{"formula": "C15 GdRh2", "xc": "DFT-r2SCAN", "reflectance at 450 nm [%]": 61, "reflectance at 550 nm [%]": 61, "reflectance at 633 nm [%]": 71, "reflectance at 650 nm [%]": 71}
{"formula": "Sr2Au4In3Sn", "sg": "P-4m2", "xc": "DFT-r2SCAN", "reflectance at 450 nm [%]": 59, "reflectance at 550 nm [%]": 68, "reflectance at 633 nm [%]": 72, "reflectance at 650 nm [%]": 72}